Simulation summary

| Crystal | Space group | Method | Remark | Cell length a [Å] | Lattice parameter c [Å] |
|---|---|---|---|---|---|
| La2MnCo3As4 | P-4m2 | r²SCAN | not the ground state | 4.212 | 9.914 |
| BaSrZnAl | R3m | r²SCAN | - | 4.516 | 26.18 |